| Compound | Symmetry | System | Theory | Remark | Computed energy band gap [eV] |
|---|---|---|---|---|---|
| Cd2Cu2PAs | P-6m2 | - | HSE06 | - | 0.00 |
| NaZnCdInS4 | P1 | P1 site ordering, fraction of unlike pairs = 80% | PBEsol | doubtful: it relaxed to a cell whose proportions differ from the given one's by over 8% | 0.83 |